DFT results

With HSE06, we obtain for substitutional nickel on the tin site in rutile tin dioxide (net spin 0 μB at charge 0 and 1 μB at charge -1, in a metastable form at charge -1) (remark: such energies were too low in their lab check) a vertical emission energy if radiative (electron capture at charge 0) of 0.62 eV, a vertical photoionization energy (electron release from charge -1) of 2.41 eV, a vertical emission energy if radiative (hole capture at charge -1) of 0.45 eV and a vertical photoionization energy (hole release from charge 0) of 2.24 eV.